First-principles data

amorphous InGaZnO4 of low density (5.53 g/cm³), O atom (of a hydroxyl; neighbours Ga at 1.94 Å (which has 4 O), Zn at 1.98 Å (4 O); H at 1.000 Å; 1.0 Å from the defect) at interstitial H (charge -1; as a hydroxyl; nearest metals Ga at 2.3 Å, Zn at 2.4 Å, Zn at 2.7 Å, Ga at 2.8 Å and In at 2.9 Å) / DFT (r2SCAN) (remark: not checked against measurements; a learned potential made the glass; metals trap two of the electrons, and in HSE06 such forms are almost never as stable as charge +1; without the cell's charged background, about 0.2 eV higher per unit of positive charge; with the core hole its sign may differ) / initial-state O 1s binding-energy shift (relative to its element's mean in the defect-free film): 0.51 eV / initial-state O 1s binding-energy shift (relative to the same atom without the defect): 0.53 eV